DFT results

HSE06-D3(BJ)//r2SCAN+rVV10 gives the etch step *Al + *OH + HF(g) + NH3(g) → *Al-F + H2O(g) + NH3(g) (HF turning OH into H2O, with NH3 as the proton's relay) on hydroxylated α-Al2O3(1-102), with 4.1 terminal OH and 4.1 bridging OH per nm² (1.22 nm² cell) (remark: not checked against measurements; a barrierless path may exist; a higher saddle may lie on the way; the saddle covers only a later part of the step; the saddle covers only part of the step) a reverse barrier (from the adsorbed products) of 0.45 eV.
RPBE//rev-vdW-DF2 predicts that the reaction Cu(P(CH3)3)(acac)* → Cu(acac)* + P(CH3)3* on Al-terminated θ-CuAl2(001) precovered with 5.5 C2H5 per nm² (1.83 nm² cell, acac: acetylacetonate) (remark: the surface itself rearranges; the layer rearranges into a higher form than its reference, and a lower one may exist; a lower path, on which other bonds change too, may exist; it binds differently on the clean surface; the clean surface's value is doubtful) has an energy of the transition state less that on the clean surface, both relative to the gas of 4.54 eV.
HSE06 gives Fe on Si's site in zinc-blende SiGe (F-43m) (an ordered alloy, charge -2, spin 2, about Td symmetry, nucleus: Ge with 4 Si at 2.39 to 2.40 Å, 9.92 Å from the atom with the most spin, mean of 12 alike) (remark: the isotropic part lacks core polarization) a principal ⁷³Ge hyperfine value (smallest in size) of 1.02 MHz, a principal ⁷³Ge hyperfine value (middle in size) of 1.20 MHz and a principal ⁷³Ge hyperfine value (largest in size) of 1.21 MHz.
PBEsol at r2SCAN's lattice gives C on As's site next to interstitial H in cubic BAs (F-43m) (charge 0, C3v symmetry, local vibrational mode: the 2nd highest of 9, shared by the defect's H and C, 2-fold degenerate) a harmonic wavenumber (64-site cell, one k-point) of 765 cm-1.
r2SCAN gives Cl diffusing interstitially in Mo3Si (Pm-3n) (at the highest-energy saddle point for 3D diffusion, Cl coordinated by 3 Mo and 2 Si) (remark: rough, from a coarse k-mesh) a relaxation volume of 20.7 Å³.
r2SCAN gives an O atom (of a hydroxyl; neighbours Ga at 1.93 Å (which has 4 O), Zn at 2.18 Å (3 O), Ga at 2.23 Å (5 O); H at 1.008 Å; 1.01 Å from the defect) at interstitial H (charge -1; as a hydroxyl; nearest metals Ga at 2.4 Å, Ga at 2.6 Å, Zn at 2.6 Å, Ga at 2.7 Å and Zn at 2.9 Å) in amorphous GaZnO_x (Ga/Zn = 5/1) (remark: such values missed their lab check; a learned potential made the glass; metals trap two of the electrons; includes a lasting rearrangement of the glass) a quadrupole coupling C_Q of ¹⁷O of -3.81 MHz and a field-gradient asymmetry η of 0.40.
HSE06 predicts that Ga on Sn's site next to Nb on Sn's site in rutile SnO2 (P42/mnm) (charge +1, spin 1/2, about Cs symmetry, nucleus: O with 1 Ga at 1.96 Å and 2 Sn at 2.09 to 2.10 Å, 2.78 Å from the atom with the most spin, mean of 2 alike) has a principal ¹⁷O hyperfine value (smallest in size) of 1.32 MHz, a principal ¹⁷O hyperfine value (middle in size) of 1.48 MHz, a principal ¹⁷O hyperfine value (largest in size) of -13.2 MHz and a core-polarization part of the isotropic ¹⁷O hyperfine coupling of 3.81 MHz.
LAK on r2SCAN geometries gives an O atom (bonded to 1 In, 1 Ga and 1 Zn; 3.28 Å from the defect) at an O vacancy holding one H (charge -1; as H on metal; the missing O was bonded to 2 In, 1 Ga and 1 Zn; nearest metals In at 1.8 Å, Zn at 1.9 Å, Ga at 2.3 Å, In at 2.6 Å and Zn at 3.0 Å) in amorphous InGaZnO4 (remark: such values missed their lab check; a learned potential made the glass; it may ionize in a larger cell; metals trap two of the electrons, and in HSE06 such forms are almost never as stable as charge +1) a quadrupole coupling C_Q of ¹⁷O of 3.64 MHz.
r2SCAN+rVV10 gives polar orthorhombic (Pca21) Hf0.5Zr0.5O2 with Lu on 6.25% of the cation sites and compensating vacancies on 1.56% of the O sites (clamped to the polar phase's (001) plane at -2% biaxial strain, in its own lowest orientation, one quasi-random Hf15Zr15Lu2O63 cell) a mean Bader charge of Lu of 2.20 e, a mean Bader charge of Hf of 2.73 e, a mean Bader charge of Zr of 2.68 e and a mean Bader charge of O of -1.36 e.
ωB97X-D3(BJ) predicts that the transition state of the gas-phase reaction Ru(cymene) + C6H5OH → RuH(OC6H5)(cymene) (triplet path; second reactant: a molecular model of a phenolic hydroxyl; surface modeled: an oxidised carbon mask, or a resist; cymene: p-cymene) (remark: another of the model's groups binds in the highest saddle, which may lie too low) has a H-O distance (breaking bond) of 1.45 Å, a H-O Mayer bond order (breaking bond) of 0.28, a Ru-H distance (forming bond) of 1.71 Å, a Ru-H Mayer bond order (forming bond) of 0.63, a Ru-O distance (forming bond) of 2.59 Å and a Ru-O Mayer bond order (forming bond) of 0.19.
r2SCAN gives an O atom (bonded to 1 In and 3 Zn; 3.31 Å from the defect) at an O vacancy (charge +2; the missing O was bonded to 2 In and 1 Zn; nearest metals Zn at 2.3 Å, In at 2.3 Å, In at 2.8 Å, In at 3.1 Å and In at 3.2 Å) in a-InGaZnO (In:Ga:Zn = 2:1:3) (remark: not checked against measurements; a learned potential made the glass; without the cell's charged background, about 0.2 eV higher per unit of positive charge; with the core hole its sign may differ) an initial-state O 1s binding-energy shift (relative to its element's mean in the defect-free film) of 0.20 eV and an initial-state O 1s binding-energy shift (relative to the same atom without the defect) of 0.03 eV.
r2SCAN+rVV10 predicts that rutile-phase TiO2 with 3 boron substituted for titanium and 1 interstitial boron for every 12 formula units (lowest-energy configuration found, zero stress, space group P1) (remark: not checked against measurements; the rutile cell is partly reconstructed; the rutile cell can't hold a distortion that may lower it) has a share of O in the valence band edge of 0.97, a share of Ti in the conduction band edge of 0.94 and a share of O in the conduction band edge of 0.06.
r2SCAN ΔSCF on r2SCAN+rVV10 geometries gives a C atom (in a molecule with no bond to the surface; bonded to 2 H, C and Si) of intact adsorbed (3-aminopropyl)triethoxysilane on α-cristobalite SiO2(101) with 2.4 OSiMe3 and 2.4 OH per nm² (coverage 0.61 per nm²) (remark: its lab check passed, but had no case like this; one of several forms of this termination) a core-level C 1s binding energy (from the vacuum level of the adsorbate-free surface, calibrated to one measured line) of 289.01 eV.
optB88-vdW//rev-vdW-DF2 gives the conversion of adsorbed cyclo[CH(SiH3)CHCHCHCH] into adsorbed Cp (cyclopentadienyl) and adsorbed SiH3 on Si-terminated ZrSi2(021) (axes c < a < b) (remark: the same calculation in rev-vdW-DF2 missed its lab check) an activation barrier from the adsorbed reactant of 0.95 eV and an energy of the transition state relative to the gas-phase reactant of -0.39 eV.
HSE06 gives a defect pair of a substitutional Sb impurity and a substitutional Zn impurity in Si (overall spin moment 1 μB when the defect charge is 0, 0 μB when it is -1) (remark: the carrier changes its orbital on the way; from an extrapolated curve; such barriers missed their lab check, and real ones can be far lower) a classical capture barrier from the configuration-coordinate curves (electron capture at charge 0) of 0.71 eV.
detailed balance with unit sticking on RPBE//rev-vdW-DF2 predicts that [CH3][N]1[SiH]2[N]([CH3])[C]12[CH3] adsorbed on Ni/Si-terminated NiSi(010) (axes b < a < c) (remark: the same calculation in rev-vdW-DF2 missed its lab check on binding energies; a pose with a barely broken bond is lower; some starts fell apart, so it may be short-lived) has a log10 of the desorption rate constant in s⁻¹ (200 °C) of 5.7, a log10 of the desorption rate constant in s⁻¹ (300 °C) of 8.5 and a log10 of the desorption rate constant in s⁻¹ (400 °C) of 10.3.